DFT results

Calculations on orthorhombic PbSi5C6 (No. 25) with r²SCAN yield an energy of formation of 0.02 eV/atom.